Computed values

Formula	Space group	System	Method	Remark	Result
ZnEt2 adsorbed on β-Si3N4(0001) with 6.0 NH2 and 6.0 NH per nm²	-	coverage 0.67 per nm², intact	CCSD(T)-corrected RPA+rSE//r2SCAN+rVV10	not checked against measurements	binding energy to the surface (negative if bound) -0.64 eV
gaseous C2H4	-	10 Pa in 100 Pa of N2	unimolecular rate theory on PBE0-D3(BJ)	the same calculation in ωB97M-V missed its lab check on main-group rates; faster routes may be missing	upper bound on the total one-step unimolecular decomposition rate constant, as log10(k/s⁻¹), at 100 °C -47.0; upper bound on the total one-step unimolecular decomposition rate constant, as log10(k/s⁻¹), at 200 °C -34.0; upper bound on the total one-step unimolecular decomposition rate constant, as log10(k/s⁻¹), at 300 °C -25.5; upper bound on the total one-step unimolecular decomposition rate constant, as log10(k/s⁻¹), at 400 °C -19.6
amorphous HfO2 film surface with an areal OH density of 6.7/nm²	-	reaction O-H* + HfCl4 → O-HfCl3* + HCl at a full inhibitor layer of butanethiol (bound by BuSH + OH* → C4H9S* + H2O; 3.3 per nm²), 1.19 nm² cell, gas at 10 Pa	transition-state theory on r2SCAN+rVV10	not checked against measurements; from a constrained structure, not a true saddle; one patch of a glass that a learned potential made; with estimated vibrations	log10 of the net rate per site in s⁻¹ at 150 °C, ignoring competing reactions 4.0; log10 of the net rate per site in s⁻¹ at 250 °C, ignoring competing reactions 4.1; log10 of the net rate per site in s⁻¹ at 350 °C, ignoring competing reactions 4.0
Ga interstitial embedded within the layer of free-standing monolayer GaTe	-	-	dielectric-dependent range-separated hybrid r2SCAN	the same atoms are lower as another defect; one charge is never the lowest in HSE06 (negative U); such values missed their lab check	(0/+1) donor level above the valence band 1.73 eV; (0/+1) donor level below the conduction band 1.11 eV; vacuum-aligned ε(+1/0) -4.36 eV; (-1/0) acceptor level above the valence band 1.74 eV; (-1/0) acceptor level below the conduction band 1.09 eV; vacuum-aligned ε(0/-1) -4.35 eV
one Sn atom on free-standing monolayer 1T-SnS2 with two S vacancies, one in each face and as close as they can be	-	where it lands	r2SCAN+rVV10	-	Bader charge on the Sn atom 0.90 e; Hirshfeld atomic spin moment, Sn 0.00 Bohr magnetons; net spin magnetization 0 Bohr magnetons; minimum Sn–S distance 2.58 Å; shortest Sn-Sn distance 2.98 Å
isolated neutral F–Ir atom pair	-	lowest electronic state found	scalar-relativistic r2SCAN	-	ΔE from the lowest to the next-lowest electronic configuration found at R = 0.9 Å 0.85 eV; ΔE from the lowest to the next-lowest electronic configuration found at R = 1.5 Å 0.78 eV; ΔE from the lowest to the next-lowest electronic configuration found at R = 1.6 Å 0.38 eV
AlSb	F-43m	Sc on Al's site at the intrinsic stacking fault on (111), charge 0	PBEsol on rescaled r2SCAN geometries (VASP)	not checked against measurements	segregation energy at the site closest to the fault plane (negative = bound) -0.070 eV
AlN in the NaCl (B1) structure containing 25% magnesium and 8.33% molybdenum on the metal sites	-	stress-free, one quasi-random Al32Mg12Mo4N48 cell	LDA	the same calculation in r2SCAN+rVV10 missed its lab check	energy referenced to the wurtzite polymorph -15.0 meV per formula unit
4H-SiC(0001), with one OH on each top Si atom	-	ordered monolayer of the silanetriol C8H20O3Si (O-H* + R-Si(OH)3 → O-Si(OH)2R* + H2O, R = octyl), 4.07 molecules per nm², 1 per cell	optB88-vdW on rev-vdW-DF2 geometries	this kind of calculation missed its lab check; on the hexagonally stacked one of this polytype's two terraces; such changes were mostly too negative; the silanes aren't cross-linked	work function change upon coating (vacuum level shift, no band bending) 0.40 eV
Pd5In3	#55	r2SCAN structure, axes c < a < b	LAK + Boltzmann transport with a constant relaxation time	the same calculation in r2SCAN missed its lab check on Hall coefficients for a constant mean free path; the mean Hall coefficient's sign depends on the scattering that is assumed	ordinary R_H at 295 K (H ∥ a, low-field limit, negative if electron-like) 0.131 ×10⁻¹⁰ m³/C; ordinary Hall coefficient for B ∥ b and ω_cτ ≪ 1 at 295 K (R_H < 0 for electrons) -1.08 ×10⁻¹⁰ m³/C; 295 K low-field ordinary Hall coefficient (B along c, electrons negative, holes positive) 0.791 ×10⁻¹⁰ m³/C; orientation-averaged normal Hall coefficient at 295 K (low field, negative for n-type conduction) -0.052 ×10⁻¹⁰ m³/C
amorphous In-Ga-Zn oxide (In:Ga:Zn = 5:1:6)	-	O atom (bonded to 1 In and 2 Zn; 3.86 Å from the defect) at an O vacancy holding two H (charge 0; as two H on metals; the missing O was bonded to 3 In; nearest metals In at 2.0 Å, In at 2.4 Å, In at 2.5 Å, In at 2.6 Å and In at 3.1 Å)	HSE06 on r2SCAN geometries	such values missed their lab check; a learned potential made the glass; includes a lasting rearrangement of the glass	¹⁷O quadrupole coupling C_Q (eQV_zz/h) -3.21 MHz
gas-phase dissociative ionization e⁻ + RuCpCl → RuCp + Cl⁺ + 2 e⁻	-	-	ωB97M-V//ωB97X-D3(BJ)	not checked against measurements	E_th (thermochemical, 0 K) 17.83 eV